DFT results

Compound, Space group, System, Theory, Result, experiment
cadmium sulfide CdS, Cmc21, -, GLLB-SC, hole mass (harmonic mean over directions) 0.419 m_e, CdS (P63mc): hole mass 0.8 m_e (density-of-states)
gallium aluminum nitride GaAlN2, P3m1, (11-20) in-plane biaxial strain of +2%, DFT-r2SCAN, "hole mass (harmonic mean over directions) 0.578 m_e; energy relative to the unstrained cell 11.25 meV/atom; mean in-plane stress, positive in tension 8.316 GPa", -